## Li4NH in I41/a, ion: Li, by: vacancy, directions: 3
HSE06 (on a learned potential's structures, which DFT didn't relax again where its forces were small, with any size correction from that potential's own relaxations, and in HSE06's lattice) results
migration barrier for Li by vacancies in all three directions, by HSE06: 0.36 eV

## Li2MnO2 in Ibca, ion: Li, by: vacancy, directions: 3
a search for hops corrected in HSE06 (with a learned potential, which alone relaxed some or all structures) results
migration barrier for Li by vacancies in all three directions, by HSE06: 0.55 eV

## Li23N8H in Pmn21, ion: Li, by: vacancy, directions: 3
HSE06 (on a learned potential's structures, which DFT didn't relax again where its forces were small, with any size correction from that potential's own relaxations, and in HSE06's lattice) results
migration barrier for Li by vacancies in all three directions, by HSE06: 0.27 eV

## Li6O5AsCl in F-43m, ion: Li, by: vacancy, directions: 3
a search for hops corrected in HSE06 (with a learned potential, which alone relaxed some or all structures) results
migration barrier for Li by vacancies in all three directions, by HSE06: 0.29 eV